Calculated properties

## Cs2ZnTiTe4 in I-42m
PBE results
formation energy from the elements: -0.76 eV/atom

## monoclinic CaFeO₅P in C2/c
r²SCAN results
formation energy from the elements: -2.57 eV/atom

## orthorhombic Ga₄Co₂Th₃Ge₃ in Cmmm
r²SCAN results
formation energy from the elements: -0.57 eV/atom

## hexagonal KPo in P6₃/mmc
r²SCAN+rVV10 results
formation energy from the elements: -0.85 eV/atom

## orthorhombic SnK₂O₂ in P2₁2₁2₁
HSE06 results
formation energy from the elements: -1.39 eV/atom

## trigonal Ag₃RbSe₂ in P-3m1
r²SCAN results
formation energy from the elements: -0.50 eV/atom

## cubic Ni₃BSb in Pm-3m
r²SCAN results
formation energy from the elements: -0.02 eV/atom

## monoclinic ScBeSrF₇ in P2₁/m
r²SCAN results
formation energy from the elements: -3.98 eV/atom

## orthorhombic Sn₂Gd in Cmcm
r²SCAN results
formation energy from the elements: -0.62 eV/atom

## Tl2PdBr5Cl in I4
r²SCAN+rVV10 results
formation energy from the elements: -0.71 eV/atom

## tetragonal MnBaNH in P4/nmm
r²SCAN results
formation energy from the elements: -0.57 eV/atom

## Zr2Ta3Os3Ir2 in Immm
PBE results
formation energy from the elements: -0.54 eV/atom

## monoclinic LiIr₂O₆H₃ in Cm
r²SCAN+D4 results
formation energy from the elements: -1.08 eV/atom

## orthorhombic BaB₂O₄ in Pnnm
r²SCAN results
formation energy from the elements: -2.90 eV/atom

## orthorhombic Al₃ErC₃ in Pnma
r²SCAN results
formation energy from the elements: -0.47 eV/atom

## V2O2BrCl in R3
PBE results
formation energy from the elements: -1.60 eV/atom